With r2SCAN+rVV10, we obtain for BaTlSBr (R3m) a nearest neighbours (Ba–S) of 3.08 Å, a nearest neighbours (Tl–S) of 3.12 Å and a nearest neighbours (Ba–Br) of 3.27 Å. Calculations on GaZn11Y (C2/m) with r2SCAN yield a resistivity times mean free path along worst axis of 18.1 ×10⁻¹⁶ Ω m². Calculations on Ni(HSeO3)2·4H2O (C2/c) with r2SCAN+U+rVV10 (remark: elastically unstable) yield a density of 2.76 g/cm³. With HSE06, we obtain for Rb4MnBr7 (C2/m) a calculated band gap of 1.3 eV. Calculations on Ho2EuS4 (Pnma) with r2SCAN (remark: 4f levels left out) yield an energy above hull of 0.0 meV/atom, a density of 6.09 g/cm³ and a net moment without the 4f moments of Ho of 0.00 μB per formula unit. With r2SCAN, we obtain for IrNi2 (P-3m1) a permittivity at 633 nm (ε1) of -15 and a permittivity at 633 nm (ε2) of 28. With r2SCAN+rVV10, we obtain for K3HCl2 (P-3m1) a nearest neighbours (K–H) of 2.92 Å and a nearest neighbours (K–Cl) of 3.09 Å. With HSE06, we obtain for CuC6O6S2F4·6H2O (P-1) a calculated least direct gap of 4.19 eV.